Simulation summary

α-copper pyrophosphate (001) surface, terminated by Cu over 2 O; r²SCAN; outward relaxation of surface Cu atoms relative to the slab center: -0.81 Å
Cd4BeS5 in I-4, Cd vacancy; HSE (remark: further charges may be stable); (4+/2+) thermodynamic transition level above the valence band edge: 0.15 eV; (4+/2+) thermodynamic transition level below the conduction band edge: 2.44 eV; (2+/0) thermodynamic transition level above the valence band edge: 0.82 eV; (2+/0) thermodynamic transition level below the conduction band edge: 1.77 eV; (0/2−) thermodynamic transition level above the valence band edge: 1.22 eV; (0/2−) thermodynamic transition level below the conduction band edge: 1.38 eV